DFT-r2SCAN run on ordered Hf₀.₅Zr₀.₅O₂ in Pc, O monovacancy, polar o-phase, (001) planes stacked Hf/Zr/Hf/Zr, q = -2, O site with 2 × d(Hf–O) of 2.13–2.25 Å and 2 × d(Zr–O) of 2.13–2.26 Å (remark: such values missed their lab check, which had only other elements) finished: initial-state chemical shift of the zirconium 3d binding energy for one atom 1.9 Å from the centre of the defect, referenced to the perfect lattice = -1.29 eV, initial-state chemical shift of the zirconium 3d binding energy for one atom 2.0 Å from the centre of the defect, referenced to the perfect lattice = -1.67 eV
DFT-r2SCAN run on monoclinic ZrO₂, Li dopant on a Zr site, defect charge of -3 (remark: such values missed their lab check, which had only other elements) finished: initial-state chemical shift of the zirconium 3d binding energy for one atom 3.0 Å from the centre of the defect, referenced to the perfect lattice = -0.74 eV, mean initial-state Zr 3d binding energy shift of 2 atoms at 3.4 Å from the defect centre, relative to the pristine crystal = -0.71 eV, mean initial-state Zr 3d binding energy shift of 2 atoms at 3.5 Å from the defect centre, relative to the pristine crystal = -0.59 eV, initial-state chemical shift of the zirconium 3d binding energy for one atom 3.6 Å from the centre of the defect, referenced to the perfect lattice = -0.57 eV, initial-state chemical shift of the zirconium 3d binding energy for one atom 3.7 Å from the centre of the defect, referenced to the perfect lattice = -0.76 eV